Computed values

r2SCAN+rVV10 run on rearranged, initially bare monoclinic ZrO2(001) surface at an adsorbed HBr coverage of 8.4 nm⁻², in-plane supercell area: 1.07 nm2 (remark: a rebuilt layer, which a real surface needn't reach; from a provisional projection) finished: bond-averaged Br-Zr ICOHP for added Br atoms with Zr coordination number 1 = -3.71 eV, mean Br-Zr bond order (ICOBI) for added Br bonded to 1 Zr = 0.76
DD-r2SCAN run on zirconium(IV) silicate (ZrSiO4) [I4_1/amd, no. 141], substitutional F impurity at the O site (F_O), total magnetic moment 0 μB for q = +1 and 1 μB for q = 0 (remark: one charge is never the lowest (negative U)) finished: configuration-coordinate difference ΔQ between the q = +1 and q = 0 equilibrium geometries = 1.77 amu^½ Å, maximum atomic displacement between charge states +1 and 0 = 0.23 Å
rev-vdW-DF2 on r2SCAN+rVV10 geometries run on GeS2 glass, reaction S-S + CH3OH → S-OCH3 + H-S of one molecule with one S-S bond, at one 2.06 Å bond picked as typical, with the attacked S bonded to 1 S and 1 Ge, and the leaving S to 2 S at an angle of 107° to the bond (remark: barely checked against measurements; a learned potential made the glass; probably about 0.2 eV too low, to judge by coupled cluster on molecules) finished: energy of the transition state with respect to the separated reactants (free molecule and glass) = 2.70 eV, barrier height from the molecule's lowest-energy configuration adjacent to the bond = 3.19 eV
harmonic transition-state theory on RPBE//rev-vdW-DF2 run on TaF5* → TaF4* + F* on the Al-terminated Al3Ta(110) surface with 5.0 C2H5/nm² preadsorbed, periodic surface cell of 1.4 square nanometres (remark: the layer rearranges into a higher form than its reference, and a lower one may exist; may be too fast, as any rise to the separated fragments isn't counted; the reactant is unbound in this method, so this means little) finished: log10 of the forward rate constant in s⁻¹ at 200 °C = 10.5, log10 of the forward rate constant in s⁻¹ at 300 °C = 10.9, log10 of the forward rate constant in s⁻¹ at 400 °C = 11.1
optB88-vdW//rev-vdW-DF2 run on reaction Al(acac)Cl* → Al(acac)* + Cl* on Al/Cu-terminated η2-CuAl(001) (axes b < c < a), acac: acetylacetonate (remark: this method puts whole depositions too far uphill) finished: energy change of the surface reaction, each species adsorbed on its own = 0.53 eV
ωB97M-V//ωB97X-D3(BJ) run on gas-phase abstraction Ir(EtCp)(CO)2 + O → Ir(cyclo[C(CH2CH2)CHCHCHCH])(CO)2 + OH (remark: this method missed its lab check on transition metals' reaction enthalpies) finished: reaction enthalpy ΔHr (298 K) = -6.1 kJ/mol, reaction free energy ΔG at 100 °C and 1 bar = -17.7 kJ/mol, reaction free energy ΔG at 200 °C and 1 bar = -21.3 kJ/mol, reaction free energy ΔG at 300 °C and 1 bar = -25.1 kJ/mol, reaction free energy ΔG at 400 °C and 1 bar = -28.9 kJ/mol
CCSD(T)//ωB97X-D3(BJ) run on protolytic elimination of C2H6 from Al(C2H5)F2 + HF to form AlF3 in the gas phase finished: reaction enthalpy ΔHr (298 K) = -174.6 kJ/mol
transition-state theory on RPBE//r2SCAN+rVV10 run on β-Si3N4(0001) with 6.0 NH2 and 6.0 NH per nm², reaction N-H* + VCl4 → N-VCl3* + HCl (first ligand exchange), 1.50 nm² cell (remark: r2SCAN+rVV10 missed its lab check on barriers; a lower path may exist) finished: log10 of the gas-surface reaction rate in s⁻¹ per free site at a reactant gas pressure of 1 Torr and 100 °C = -16.0, log10 of the gas-surface reaction rate in s⁻¹ per free site at a reactant gas pressure of 1 Torr and 200 °C = -12.5, log10 of the gas-surface reaction rate in s⁻¹ per free site at a reactant gas pressure of 1 Torr and 300 °C = -10.3, log10 of the gas-surface reaction rate in s⁻¹ per free site at a reactant gas pressure of 1 Torr and 400 °C = -8.6